compound, system, theory, remark, ΔEsw [meV per 10-atom cell]
a CuInP2S6-type monolayer of CuGaP2S6, uniform polarization reversal at fixed lattice, HSE06 on r²SCAN+rVV10 geometries, not checked against measurements; not at this method's own saddle, 210.92